Simulation summary

Task: estimate the HISS result for Al1 Ni2 V1 (space group Fm-3m).
Answer: volume 12 Å³/atom

Task: estimate the PBEsol result for Al4B2As3Sb3 (space group P3m1).
Answer: volume 23 Å³/atom